DFT results

* WAlO$_4$ in C2/m, (110) facet, 9.7 Å thin film: r2SCAN+rVV10 IP 5.59 eV